CaSbS2I [C2/m] by r2SCAN+rVV10 → electron band mass 0.47 m₀
ordered Ba0.25Sr0.75Al2 [R3m, No. 160] by r²SCAN → formation enthalpy -0.26 eV/atom
hydrophilite (CaCl2) by r2SCAN+rVV10 shifted to the HSE06 gap → E_onset (direct absorption, α = 1/μm) 7.40 eV, theoretical absorption edge offset above E_g 0.34 eV, E_onset (direct absorption, α = 10/μm) 7.81 eV, direct contribution to the absorption coefficient at 589 nm 0.00 per μm, ideal solar conversion efficiency of a 0.5 micron thick PV cell without phonon-assisted absorption 0.0 %
Al3NiSc [P21/m, No. 11] by r²SCAN → colour parameter L* 77, CIE 1976 a* coordinate 3, color parameter b* -1, chroma in the CIE L*a*b* colour space 3
In4AuEu [Cmcm, No. 63] by r²SCAN → net magnetic moment μ 0.00 μ_B/atom
VBa2Br6 [P21/c, No. 14] by r2SCAN+U+rVV10 → average Bader charge of Ba 1.57 e, average Bader charge of V 1.34 e, average Bader charge of Br -0.75 e
Pu3TlCs4O12 [C2/m, No. 12] by r2SCAN shifted to the HSE06 gap → refractive index at 589 nm for light polarized nearly perpendicular to the ab plane 2.35, refractive index along the b axis at 589 nm 2.36, RI at 589 nm (vibration direction 8° from a) 2.48
ZnPd5Ti4 [P4/mmm, No. 123] by r²SCAN → (ρλ)_max (worst transport axis) 14.1 ×10⁻¹⁶ Ω m²
TiSc2MnO6 [R3, No. 146] by r2SCAN+U → net magnetic moment μ 0.00 μ_B/atom
Pd6CrSb [P4/mmm, No. 123] by r²SCAN → Cr 3d PDOS at E_F (states/eV/Cr atom) 1.44, Pd 4d PDOS at E_F (states/eV/Pd atom) 0.51, Sb 5s PDOS at E_F (states/eV/Sb atom) 0.061, Sb 5p PDOS at E_F (states/eV/Sb atom) 0.37
RuNb3Ti2 [P63/mmc, No. 194] by r²SCAN → volume-normalized absorption cross section of a small nanosphere in water (400–700 nm) 11 μm²/μm³, volume-normalized absorption cross section of a small nanosphere in water (700–1350 nm) 2.9 μm²/μm³
LiHgO [C2/m] by r2SCAN+rVV10 → CB effective mass m_n* within the layers 0.70 m₀, electron DOS mass m_de 0.53 m₀, CB effective density of states at 300 K 9.7e+18 cm⁻³, energy separation to the next conduction band 2.33 eV, effective mass of holes 1.2 m₀, in-plane m_h* 1.7 m₀
Sr2ZnWO6 [P21/c] by r²SCAN → hydrostatic pressure coefficient of the energy gap -14.6 meV/GPa, theoretical hydrostatic deformation potential of the gap (dE_g/dlnV) 2.20 eV, theoretical V(∂E_g^dir/∂V) 1.93 eV, modulus of hydrostatic compression 151 GPa
Ni2Sr3 [Cmmm, No. 65] by r²SCAN → formation enthalpy 0.06 eV/atom
C12H16AgBF4N4O2 [P-4, No. 81] by r2SCAN+rVV10 → Ag 4d electron count per atom (filled states) 9.8, normalized first moment of the occupied Ag 4d projected density of states about the VBM -1.03 eV, B 2p electron count per atom (filled states) 0.8, normalized first moment of the occupied B 2p projected density of states about the VBM -6.08 eV, C 2p electron count per atom (filled states) 2.7, normalized first moment of the occupied C 2p projected density of states about the VBM -4.98 eV
MoPbLi2Cl8 [P-1, No. 2] by r2SCAN+U+rVV10 shifted to the HSE06 gap → RI at 589 nm (vibration direction 28° from a) 1.83, principal refractive index at 589 nm (axis inclined 47° to c) 2.01, index of refraction at 589 nm along a principal axis tilted 39° from b 2.17
NiZrAs [P-6m2, No. 187] by r²SCAN → average Bader charge of Zr 1.68 e, average Bader charge of Ni -0.63 e, average Bader charge of As -1.05 e
LiBaUTe3 [Cmcm] by r2SCAN+rVV10 → formation enthalpy -1.47 eV/atom
MgZn2Br6·6H2O [Immm] by r2SCAN+rVV10 → Pugh's ductility index (B/G) 5.91, longitudinal sound velocity 2.74 km s⁻¹, shear wave velocity 1.02 km s⁻¹, Debye velocity 1.16 km s⁻¹, Debye characteristic temperature 139 K, minimal lattice thermal conductivity (k_min) 0.43 W/mK
LaFeGa4 [Pmma] by r²SCAN (remark: metallic, and in good metals electrons carry most of the heat) → Pugh's ductility index (B/G) 1.69, longitudinal sound velocity 4.35 km s⁻¹, shear wave velocity 2.50 km s⁻¹, Debye velocity 2.78 km s⁻¹, Debye characteristic temperature 313 K, minimal lattice thermal conductivity (k_min) 0.75 W/mK
Fe2Mo2Y [I4/mmm, No. 139] by r²SCAN → (ρλ)_max (worst transport axis) 15.7 ×10⁻¹⁶ Ω m²
Ti3VSb2P6O24 [R3, No. 146] by r2SCAN+U shifted to the HSE06 gap → n_o(589 nm) 1.75, refractive index at 589 nm for light polarized along c 1.55
PuSc2Ag2S6 [C2/m, No. 12] by r²SCAN → formation enthalpy -1.51 eV/atom
Ba2Pd2SbAs [P-6m2] by r2SCAN+rVV10 → Ba 5p electron count per atom (filled states) 6.0, Ba 5p-band center vs. E_F (occupied states) -13.10 eV, Pd 4d electron count per atom (filled states) 9.4, Pd 4d-band center vs. E_F (occupied states) -2.57 eV, Sb 5s electron count per atom (filled states) 1.7, Sb 5s-band center vs. E_F (occupied states) -9.12 eV